formula  symmetry  theory  remark  TiO$_2$–VO$_2$ mixing energy (Pbca endmembers as reference) [meV/atom]
orthorhombic TiVO$_4$  #19  WC  doubtful: it includes the strain energy of another functional's geometry  19.22